Computed values

Crystal  System  Functional  Remark  C_Q(¹⁷O) [MHz]
low-density amorphous InGaZnO4 (5.24 g/cm³)  O atom (bonded to 2 Ga and 1 Zn; 3.07 Å from the defect) at an O vacancy (charge +2; the missing O was bonded to 1 In, 1 Ga and 1 Zn; nearest metals In at 2.3 Å, Zn at 2.4 Å, Ga at 2.8 Å, In at 3.1 Å and Ga at 3.4 Å)  HSE06 on r2SCAN geometries  such values missed their lab check; a learned potential made the glass  5.28